First-principles data

Task: estimate the optB88-vdW//rev-vdW-DF2 result for the reaction RuO(Cp)* → RuO* + (Cp)* on Ru(10-15) (remark: the same calculation in rev-vdW-DF2 missed its lab check; the barrier may be too low, as DFT didn't follow the whole path).
Answer: activation barrier from the adsorbed reactant 0.28 eV

Task: estimate the r2SCAN+rVV10//rev-vdW-DF2 result for CHCN(a) → CH(a) + CN(a) at the Al-terminated RuAl(100) surface (remark: the same calculation in rev-vdW-DF2 missed its lab check).
Answer: activation barrier from the adsorbed reactant 1.92 eV

Q: What does RPBE//rev-vdW-DF2 give for the surface reaction Ti(CH<sub>3</sub>CH(CH<sub>3</sub>)O)(NH<sub>3</sub>)(ads) → Ti(NH<sub>3</sub>)(ads) + CH<sub>3</sub>CH(CH<sub>3</sub>)O(ads) on TiN(100) with mixed N/Ti termination (remark: the top lies below the separated reactants or products)?
A: The activation barrier from the adsorbed reactant is 1.02 eV.

Q: What does RPBE//rev-vdW-DF2 give for the reaction BN(C(CH3)(NCH3))(CH3)* → Me-amd* + B* on Rh(111) (Me-amd: N,N'-dimethylacetamidinate)?
A: The activation barrier from the adsorbed reactant is 1.73 eV.

Task: estimate the r2SCAN+rVV10//rev-vdW-DF2 result for CH<sub>3</sub>Br(a) → CH<sub>3</sub>(a) + Br(a) on the Mo(111) facet (remark: the same calculation in rev-vdW-DF2 missed its lab check).
Answer: activation barrier from the adsorbed reactant 0.09 eV and energy of the transition state relative to the gas-phase reactant -0.79 eV

Task: estimate the RPBE//rev-vdW-DF2 result for the reaction SiHI* → SiH* + I* on Si-terminated ZrSi2(021) (axes c < a < b).
Answer: activation barrier from the adsorbed reactant 0.32 eV

Q: What does RPBE//rev-vdW-DF2 give for the reaction AlH(CH3)2Cl* → AlH(CH3)2* + Cl* on Al/Rh-terminated RhAl(110) (remark: a bond is so stretched that an adsorbate may be little more than its pieces; the barrier may be far too high, as the path may not begin at the reactant's lowest pose; only an estimate, as no saddle converged)?
A: The activation barrier from the adsorbed reactant is 0.32 eV.

Task: estimate the r2SCAN+rVV10//rev-vdW-DF2 result for the elementary step TiF* → Ti* + F* on C49-TiSi<sub>2</sub>(021) with Si termination (cell axes a < c < b) (remark: the same calculation in rev-vdW-DF2 missed its lab check).
Answer: activation barrier from the adsorbed reactant 1.05 eV

Task: estimate the RPBE//rev-vdW-DF2 result for the reaction BC* → B* + C* on Al-terminated Al3Ta(110).
Answer: activation barrier from the adsorbed reactant 2.23 eV

Q: What does RPBE//rev-vdW-DF2 give for the reaction Hf(N(CH3)2)(NH2)* → Hf(N(CH3)2)* + NH2* on Hf/N-terminated HfN(100) (remark: the program warned about an electronic state)?
A: The activation barrier from the adsorbed reactant is 1.40 eV.

Q: What does RPBE//rev-vdW-DF2 give for the reaction SiHCl2* → SiHCl* + Cl* on Si-terminated TiSi(210) (axes b < c < a)?
A: The activation barrier from the adsorbed reactant is 0.16 eV.

Q: What does rev-vdW-DF2 give for RuCl(CO)<sub>3</sub>* → Ru(CO)<sub>3</sub>* + Cl* on Ru/Si-terminated RuSi(110) with the CsCl structure (remark: this method missed its lab check)?
A: The activation barrier from the adsorbed reactant is 0.59 eV.